{"compound": "the reaction H2* → 2 H* on Si-terminated MnP-type RhSi(011) (axes b < a < c) precovered with 12.6 Si per nm²", "system": "1.58 nm² cell", "method": "rev-vdW-DF2", "remark": "not checked against measurements; the search may have missed a lower arrangement of the layer", "ΔE_rxn (species adsorbed separately) [eV]": -0.62}
{"compound": "reaction Ir(CH2CHCHCH2)(Cp)* → Ir(CH2CHCCH2)(Cp)* + H* on Ir(111) precovered with 7.4 O per nm²", "system": "1.61 nm² of surface per periodic cell", "method": "rev-vdW-DF2", "remark": "this method missed its lab check on clean surfaces' barriers; any barrier to entering the layer is left out", "transition-state level on the energy profile, with the gas-phase reactant as zero [eV]": -0.60}
{"compound": "the transition state of the gas-phase oxidative addition NiCl2 + CH3CH2I → Ni(C2H5)Cl2I", "system": "triplet path", "method": "ωB97X-D3(BJ)", "d(C–I) of the breaking bond [Å]": 2.81, "Mayer bond order of the breaking C–I bond": 0.36, "forming Ni–C bond length [Å]": 2.14, "Mayer bond order between the bond-forming Ni and C atoms": 0.53, "forming Ni–I bond length [Å]": 2.42, "Mayer bond order between the bond-forming Ni and I atoms": 0.94}
{"compound": "monoclinic ZrO₂", "space_group": "P2₁/c, no. 14", "system": "N–Mg complex (NO–MgZr), charge 0, spin 1/2, on the O site with 3 Zr at a mean 2.09 Å, about C1 symmetry, nucleus: O with 1 N at 1.37 Å, 1 Mg at 2.16 Å and 1 Zr at 2.22 Å, 1.37 Å from the atom with the most spin", "method": "DD-PBE0 on HSE06 geometries", "¹⁷O hyperfine coupling (A_xx + A_yy + A_zz)/3 [MHz]": -16.9, "uniaxial hyperfine constant b of the oxygen-17 nucleus (A∥ = a + 2b) [MHz]": -33.8, "eQV_zz/h at the ¹⁷O nucleus [MHz]": -12.1, "net unpaired spin inside the atomic Voronoi polyhedron [electrons]": 0.187}
{"compound": "InGaZnO₄ in a low-density amorphous state at 4.75 g/cm³", "system": "In atom (with a share of the trapped electrons; neighbours O at 2.16, 2.23, 2.25, 2.41 and 2.43 Å; nearest metal Zn at 2.91 Å; 1.75 Å from the defect) at an O vacancy holding one H (charge -1; as H on metal; the missing O was bonded to 3 In; nearest metals In at 1.7 Å, In at 1.7 Å, In at 2.2 Å, Zn at 3.1 Å and Zn at 3.3 Å)", "method": "LAK on r2SCAN geometries", "remark": "such values missed their lab check, which had only other elements; a learned potential made the glass; it may ionize in a larger cell; metals trap two of the electrons, and in HSE06 such forms are almost never as stable as charge +1", "QCC C_Q for In-115 [MHz]": 186, "EFG asymmetry parameter η": 0.47}
{"compound": "Se-substituted GaSb (F-43m, 1.56% Se occupancy on the Sb site, 2.7×10²⁰ cm⁻³)", "system": "ordered neutral dopants, r2SCAN+rVV10 lattice parameters of the pristine host, spin-orbit coupling neglected", "method": "LAK on r2SCAN geometries", "remark": "the same calculation in HSE06 missed its lab check", "calculated energy gap change of the dopant-free host with an equal number of excess electrons in a homogeneous neutralizing background [eV]": -0.003}
{"compound": "(100)-oriented molybdenum with 2.5 × 10¹⁴ fluorine atoms/cm² added to its bare surface", "system": "recoil ejection of MoF from the surface, recoil of 7.908 eV along the outward normal given to the entire MoF group with the ligands it shares with neighbours, 9 Mo–Mo and 1 F–Mo surface bonds, Mo 1.67 Å beneath the top atom, cell area 0.79 nm², 0 K, one trajectory", "method": "r2SCAN molecular dynamics", "restoring force on the MoF group at t = 167.4 fs [eV/Å]": 0.72, "restoring force on the MoF group at t = 216.43 fs [eV/Å]": 0.34}
{"compound": "gaseous SiCl2(NMe2)", "system": "name: dichloro(dimethylamido)silicon", "method": "binary-encounter-Bethe (BEB) theory on Hartree-Fock orbitals with an ωB97M-V threshold", "remark": "this method missed its lab check", "maximum total electron-impact ionization cross section [Å²]": 16.3}
{"compound": "bare monoclinic WO3(001)", "system": "etch step CH3Cl(g) → CH3 (on 1 O) + Cl (on 1 W) (CH3Cl breaking its C-Cl bond), 1.08 nm² cell", "method": "HSE06-D3(BJ)//r2SCAN+rVV10", "remark": "not checked against measurements", "reaction energy from the separated reactants to the product [eV]": -0.10}
{"compound": "HfO₂", "space_group": "Pca2₁, no. 29", "system": "O–Si complex (Oᵢ–Si_Hf), charge +2, at a 3-fold site of O, C1 symmetry, local vibrational mode: the 3rd highest of 4", "method": "r2SCAN", "modal KE fraction (O neighbor, 1.49 Å from defect O)": 0.02}
{"compound": "pristine Ru(0001)", "system": "C atom (bonded to H, 2 C and Mo, and to Ru of the surface; C-C 1.47 Å, C-Mo 2.41 Å, C-surface Ru 2.25 Å) of intact adsorbed Mo(C6H6)2, adsorption density 0.99 nm⁻²", "method": "r2SCAN ΔSCF on r2SCAN+rVV10 geometries", "remark": "its lab check passed, but had no case like this; partly dissociated, with a bond stretched by over 18%; at best metastable, as a reacted form is lower", "C 1s core-level binding energy relative to E_F (calibrated against one experimental peak) [eV]": 284.31}
{"compound": "a-SiO₂ with 2.1 OSiMe3/nm² and 2.1 OH/nm²", "system": "C atom (in C3H6O2; bonded to 2 H and 2 C) of reacted EtCOOH (turned into C4H9O2 (with CH3 from the slab, on Si)), adsorption density 0.69 nm⁻²", "method": "r2SCAN+rVV10", "remark": "one small patch, and a learned potential made the glass; the surface is metastable, as it has a lower form; other products may be lower", "bond distance R(C–H) [Å]": 1.09, "C-C bond length (min) [Å]": 1.52, "longest C–C bond length [Å]": 1.53, "vertical distance above the highest heavy atom of the adsorbate-free surface [Å]": 0.1}